Computed values

Calculations on Al₂LaLi₃ in P6/mmm with MS-PBEl yield a density of states N(E) averaged over approximately EF ± 0.2 eV of 0.688 states/eV per atom.

With r2SCAN+rVV10, we obtain for F₃NiTl in Pm3̄m (in the TlPdF₃ lattice) a largest atomic spin magnetic moment of 1.808 Bohr magnetons.